DFT results

1. Ag₂SiO₃ [P2₁2₁2₁], at 300 K: r2SCAN phonon thermal conductivity along the a axis 2.0 W/(m·K), κL,b 1.1 W/(m·K), lattice thermal conductivity κl in the c direction 1.4 W/(m·K)
2. YMgScSe₄ (yttrium magnesium scandium selenide) [Imma], at 300 K: r2SCAN+rVV10 phonon thermal conductivity along the a axis 5.5 W/(m·K), κL,b 5.8 W/(m·K), lattice thermal conductivity κl in the c direction 5.6 W/(m·K)
3. ZnCoP₂O₇ [P2₁/c], at 600 K: r2SCAN+U phonon thermal conductivity along the a axis 2.1 W/(m·K), κL,b 1.8 W/(m·K), lattice thermal conductivity κl in the c direction 2.1 W/(m·K)
4. CuMg2(AsO4)2 [P-1], at 600 K: r2SCAN phonon thermal conductivity (κph) 5.3 W/(m·K), isotope-pure lattice thermal conductivity (LTC) 5.4 W/(m·K), lattice thermal conductivity including grain-boundary scattering (100 nm grains) 4.1 W/(m·K), lattice thermal diffusivity αL 1.7 mm²/s, constant-volume volumetric heat capacity ρc_v 3.13 MJ/(m³ K), heat-capacity-weighted anharmonic linewidth-to-frequency ratio in percent 3.2
5. CaScGaS₄ (calcium scandium gallium sulfide) [Imma], at 300 K: r2SCAN phonon thermal conductivity along the a axis 7.1 W/(m·K), κL,b 8.0 W/(m·K), lattice thermal conductivity κl in the c direction 7.8 W/(m·K)
6. V₂C (vanadium carbide) [Pbcn], at 600 K: r2SCAN (remark: metallic, and in good metals electrons carry most of the heat; by r2SCAN, their part is 15 W/(m K) at 300 K; the lattice part leaves out scattering by electrons, so may be too high) phonon thermal conductivity along the a axis 23 W/(m·K), κL,b 20 W/(m·K), lattice thermal conductivity κl in the c direction 25 W/(m·K)
7. Ca₂La₃Sb₃O₁₄ [R-3m], at 300 K: r2SCAN phonon thermal conductivity along the a axis 3.1 W/(m·K), κL,b 3.1 W/(m·K), lattice thermal conductivity κl in the c direction 3.0 W/(m·K)
8. La₃AlCrSe₇ (lanthanum aluminum chromium selenide) [P1], at 300 K: r2SCAN+rVV10 phonon thermal conductivity along the a axis 0.76 W/(m·K), κL,b 0.58 W/(m·K), lattice thermal conductivity κl in the c direction 0.59 W/(m·K)